When diffusion of the Co self-interstitial along the coincidence interface of Si-terminated CoSi2(111) with Si-terminated 3C-SiC(111) (9:13 lattice match, 13.9° rotation, strains of 1.5% and 1.5% in SiC) is calculated with RPBE (remark: the same calculation in r2SCAN missed its lab check; an idealized interface; not relaxed in its magnetic state), the segregation energy relative to the same defect in bulk CoSi2 (negative = favourable) is 0.11 eV.

When diffusion of the Co self-interstitial along the coincidence interface of Si-terminated CoSi2(111) with β-Si3N4(0001) (matched at 4:1 surface cells, rotated by 0°, Si3N4 strained by -1.2% and -1.2%) is calculated with r²SCAN (remark: this method missed its lab check; an idealized interface; not relaxed in its magnetic state), the segregation energy relative to the same defect in bulk CoSi2 (negative = favourable) is 0.19 eV.

When diffusion of the Si vacancy along the Σ3 (112)[1-10] symmetric tilt grain boundary in fluorite CoSi2 is calculated with r²SCAN (remark: not checked against measurements), the segregation energy relative to the same defect in bulk CoSi2 (negative = favourable) is -0.90 eV.

We ran PBEsol on diffusion of the Co vacancy along the coincidence interface of Si-terminated CoSi2(111) with N-terminated wurtzite AlN(000-1) (9:13 lattice match, 13.9° rotation, strains of 0.7% and 0.7% in AlN) (remark: the same calculation in r2SCAN missed its lab check; an idealized interface) and found that its segregation energy relative to the same defect in bulk CoSi2 (negative = favourable) is -1.08 eV.